Crystal  Case  Functional  Remark  Ta share of the CB edge [%]  Conduction-band-edge spin splitting ΔE_c (minority − majority) [eV]
α-Ga2O3 (R-3c) with Ta on 6.25% of the Ga sites (2.6×10²¹ cm⁻³)  periodic array of neutral dopants, at the undoped r2SCAN lattice, no spin-orbit coupling  HSE06 on r2SCAN geometries  not checked against measurements; dopant states pin the Fermi level, so the carrier count is an estimate  1.0  0.055